First-principles data

Al in place of Hf at the head-to-tail 90° domain wall on (011) in polar orthorhombic (Pca21) Hf0.5Zr0.5O2, a twin that exchanges b and c, by the operation (a,c,b), cations ordered in planes that alternate along a, charge -1, defect at (0, 0, 0) of the non-polar parent's cell, one defect per 75 Å² of wall, wall moving with oxygen staying in its cation tetrahedron by PBEsol on r2SCAN+rVV10 geometries (remark: not checked against measurements; the periodic cell distorts the wall's potential step; the wall slides freely from some places; uncorrected for its images' field, which can attract the wall) => highest overall climb for the wall to pass the defect (easier direction) 0.319 eV, highest overall climb for the wall to pass the defect (harder direction) 0.370 eV
Sc_Al–Sc_Al complex at the 180° (21-30) DW in wurtzite-phase AlN, an IDB* broken by a kink at every 2.5 cells, which steps forward by shifting these kinks along, carrying one defect of charge 0 on every 82 Å² of wall, placed at (0.333, 0.667, 0) and (-0.333, 0.333, -0.5) in the cell of the non-polar parent by r2SCAN+rVV10 (remark: not checked against measurements) => highest overall climb for the wall to pass the defect (easier direction) 1.223 eV, highest overall climb for the wall to pass the defect (harder direction) 1.223 eV, barrier for the same area of wall without the defect 1.025 eV
a vacancy of O at the 180° domain wall on (100) in polar orthorhombic (Pca21) HfO2, with the tetragonal pattern reversed and the polar layers in register, charge +2, defect at (0.25, 0.25, 0.25) of the non-polar parent's cell, 4-fold O site, one defect per 51 Å² of wall, wall moving with oxygen crossing the cation plane by r2SCAN+rVV10 (remark: not checked against measurements; the wall slides freely from some places; uncorrected for its images' field, which can attract the wall) => highest overall climb for the wall to pass the defect (easier direction) 0.432 eV, highest overall climb for the wall to pass the defect (harder direction) 0.435 eV
Y substituting for Hf paired with an O vacancy at the 180° domain wall on (100) in polar orthorhombic (Pca2₁) HfO2, defect complex of charge +1 at (0.5, 0, 0.5) and (0.25, -0.25, 0.75) in the paraelectric parent cell, 3-coordinated O site, one per 51 Å² of wall, tetragonal pattern unreversed, polar layers unshifted, oxygen staying within its cation tetrahedron as the wall advances by LDA on r2SCAN+rVV10 geometries (remark: not checked against measurements; the wall slides freely from some places; the fixed cell favours places midway through a step; depends on the cell's width; a well on the path isn't counted; uncorrected for its images' field, which can attract the wall) => highest overall climb for the wall to pass the defect (easier direction) 0.879 eV, highest overall climb for the wall to pass the defect (harder direction) 1.058 eV
Si(Hf) substitutional point defect at the 180° domain wall with (010) wall plane in FE orthorhombic Pca2_1 HfO2, with the tetragonal pattern kept and the polar layers in register, at -1% biaxial strain across the polar axis, charge 0, defect at (0, 0, 0) of the non-polar parent's cell, one defect per 53 Å² of wall, wall moving with oxygen staying in its cation tetrahedron by r2SCAN+rVV10 (remark: not checked against measurements; the wall slides freely from some places) => highest overall climb for the wall to pass the defect (easier direction) 1.007 eV, highest overall climb for the wall to pass the defect (harder direction) 1.065 eV
co-substituted B/Sc pair on two Al sites at the 180° ferroelectric domain wall parallel to (10-10) in wurtzite AlN, zigzag IDB*, defect charge 0 e, positions (0.333, 0.667, 0) and (-0.667, -0.333, 0) in fractions of the non-polar parent unit cell, 1 defect/93 Å² of domain wall, wall constrained to stay flat while moving by r2SCAN on r2SCAN+rVV10 geometries (remark: not checked against measurements) => highest overall climb for the wall to pass the defect (easier direction) 3.306 eV, highest overall climb for the wall to pass the defect (harder direction) 3.306 eV, barrier for the same area of wall without the defect 3.110 eV
Y substituting for Hf paired with an O vacancy at the 180° domain wall on (010) in polar orthorhombic (Pca2₁) Hf0.5Zr0.5O2, tetragonal pattern maintained, in-register polar layers, cation planes alternating along the c axis, defect charge +1, sites (0, 0, 0) and (0.25, -0.25, 0.25) in nonpolar parent coordinates, O site with CN = 3, DW area per defect 53 Å², DW motion keeping each O in its cation tetrahedron by PBEsol on r2SCAN+rVV10 geometries (remark: not checked against measurements; the wall slides freely from some places; a well on the path isn't counted; uncorrected for its images' field, which can attract the wall) => highest overall climb for the wall to pass the defect (easier direction) 0.575 eV, highest overall climb for the wall to pass the defect (harder direction) 0.665 eV